DFT results

Calculations on monoclinic Ca<sub>3</sub>Cd<sub>2</sub>Se<sub>4</sub>Te in Cm with DFT (PBEsol) yield a ΔE<sub>f</sub> of -1.32 eV per atom.